Simulation summary

Formula, Space group, Theory, Remark, Density of states within about 0.2 eV of the Fermi level [states/eV per atom]
AuIn2Sn2, "Aea2, #41", PW91, doubtful, 0.424